First-principles data

formula  symmetry  functional  result
TiRhPdGa  I4̄m2  r2SCAN  number of 4s electrons per gallium atom in filled states 1.2; centre of gravity of the occupied Ga 4s states with respect to the Fermi energy -7.50 eV; number of 4p electrons per gallium atom in filled states 2.4; centre of gravity of the occupied Ga 4p states with respect to the Fermi energy -3.78 eV
Na₂SrMgBi₂  Pmc2₁  r2SCAN+rVV10 shifted to the HSE06 gap  calculated excess of the optical onset over the energy gap 0.23 eV; photon energy at which the direct absorption coefficient reaches 10 μm⁻¹ 1.84 eV; direct optical absorption coefficient α at λ = 589 nm 20 per μm; limiting efficiency of a 0.5-micrometre-thick solar cell based on the direct absorption spectrum 11.7 %